Task: estimate the r2SCAN result for Re on InAs(001).
Answer: interface energy E_int 1.46 J/m²

Q: What does r2SCAN give for an YCu2 contact to c-BN (110)?
A: The interface energy E_int is 2.93 J/m².

Task: estimate the r2SCAN result for Eu on 4H-SiC(0001).
Answer: interface energy E_int 0.94 J/m²

Task: estimate the r2SCAN result for a MoIr3 contact to GaN (10-10).
Answer: interface energy E_int 2.44 J/m²